Sb2O2S (space group P2_1/m, no. 11) by LDA → average volume per atom 19.4 Å^3/atom
Ca3S2BrCl (space group Cm, no. 8) by LDA → minimum optical phonon frequency ω_min at the Γ point (imaginary modes negative) 83.20 1/cm
WGe2 (space group I4/mmm) by PBEsol → average DOS within approximately ±0.2 eV of the Fermi level 0.285 states/eV per atom, Fermi-surface average of vF 4.589 10⁵ m/s
Zn4S3Se (space group P-4m2) by HSE06 → minimum optical phonon frequency ω_min at the Γ point (imaginary modes negative) 68.57 1/cm
Ba3S2Te (space group P-3m1, no. 164), at the lattice parameters of Pb3S2Te by PBEsol → computed direct band gap 1.052 eV
ScNiPdIn (space group F-43m, no. 216) by HSE06 → transverse sound velocity vt of the polycrystalline aggregate 2.394 km s⁻¹, Debye temperature from elastic wave velocities 314.7 K
AlCrO2Cl2 (space group Pmm2) by rVV10 → Hill shear modulus 34.29 GPa, E_VRH 84.02 GPa, highest spin moment of any atom 2.509 μ_B, Hill-averaged Poisson ratio 0.225
MnCr2Se4 (space group P-1, no. 2), -2% isotropic strain within the (001) plane by SCAN+rVV10 → computed band gap 0.59 eV
zinc silicon arsenide (space group R3m, no. 160), -2% isotropic strain within the (11-20) plane by PET-MAD-S 1.6 (machine-learned potential) → average volume per atom 21.2 Å^3/atom
Sc3AgAl2 (space group P4/mmm) by SevenNet-l3i5 (machine-learned potential) → Hill shear modulus 15.91 GPa, E_VRH 44.54 GPa, elastic stiffness coefficient c11 88.90 GPa, elastic stiffness coefficient c12 64.45 GPa, elastic stiffness coefficient c13 73.40 GPa, elastic stiffness coefficient c33 73.71 GPa
CdBe4S2Se3 (space group Imm2, no. 44) by PBEsol → average volume per atom 17.6 Å^3/atom
cobalt disilicide (space group I4/mcm, no. 140), at 6 gigapascals by GFN1-xTB (tight binding) (remark: without LO-TO splitting) → highest phonon wavenumber at q = 0 (without LO–TO splitting) 406 1/cm